Task: estimate the HSE result for a Ga atom (bonded to 4 O at 1.81 to 1.89 Å; 1.8 Å from the defect's centre; 4.4 Å into the amorphous InGaZnO4 from the interface) at a Ga vacancy with added 3 H (charge 0; 3.0 Å into the amorphous InGaZnO4 from the interface) in a stack of non-crystalline SiO2 layer over a non-crystalline InGaZnO4 underlayer (remark: one small model of the interface; includes a wider rearrangement of the stack; an unsure alignment; atoms move off their sites).
Answer: intrinsic-atomic-orbital (IAO) charge of Ga (ground state) 1.12 e

Q: What does RPBE//r2SCAN+rVV10 give for the reaction BaCl* + F* + HCl(g) → BaCl2* + HF(g) at a top Ba atom (originally bonded to 7 F) on BaF2(111) (1.48 nm² cell) (remark: not checked against measurements)?
A: The reaction energy of the ligand's uptake is -0.04 eV.

Task: estimate the HSE result for a Ga dangling bond with two As and one O back-bond near the Al2O3/cation-terminated In0.5Ga0.5As(001) interface (0.5 Å into the In0.5Ga0.5As from interface 1, the upper cation-terminated (001) face of In0.5Ga0.5As against Al2O3, total charge 0, reaction: among the atoms of Ga• + NH3, a step that breaks N-H and forms Ga-H and Al-O) (remark: one path at one site in one model; an end point may not be fully relaxed; the path dips below its end; the products have a lower arrangement; not checked against measurements).
Answer: reaction energy (final less initial state) 1.47 eV

Task: estimate the DD-PBE0 on HSE06 geometries result for the Ca–N complex (CaY–NO) in cubic yttrium oxide (charge +1, spin 1/2, on the Y site with 6 O at a mean 2.28 Å, about C1 symmetry, nucleus: Ca with 5 O at 2.27 to 2.33 Å and 1 N at 2.36 Å, part of the defect, 2.36 Å from the atom with the most spin) (remark: the isotropic part lacks core polarization).
Answer: isotropic ⁴³Ca hyperfine coupling a 1.43 MHz and axial ⁴³Ca hyperfine coupling b (A∥ = a + 2b) -1.36 MHz